{"compound": "NaLiO₈Cl₂", "space_group": "No. 38", "system": "+2.4% equibiaxial strain in (100)", "method": "PBE", "volume [Å³/atom]": 14.2}